Computed values

Q: What does r²SCAN give for CrFe<sub>3</sub>As<sub>4</sub> (Pm, no. 6)?
A: The total magnetic moment per atom is 0.0 Bohr magnetons per atom.